Computed values

| Crystal | Space group | Functional | Result |
|---|---|---|---|
| HfMgCaGe2 | #65 | PBEsol | lattice constant a 9.786 Å; lattice constant b 10.29 Å; lattice constant c 4.033 Å; density 6.350 g/cm³; mean distance to the nearest neighbour 2.711 Å; shortest distance from Ca to its first shell of neighbours 2.913 Å |
| Ni2CoFeB4 | #6 | LDA | lattice constant a 3.854 Å; lattice constant b 2.977 Å; lattice constant c 5.225 Å; density 7.628 g/cm³; mean distance to the nearest neighbour 1.931 Å; β of the conventional cell 90.14 ° |